Calculated properties

Task: estimate the DFT-r2SCAN result for interstitial C in monoclinic HfO2 (space group P21/c) (charge +4, C1 symmetry) (remark: the structure may be metastable in r2SCAN).
Answer: average distance between the defect C atom and 4 neighboring O atoms 1.403 Å and total spin magnetic moment 0 μ_B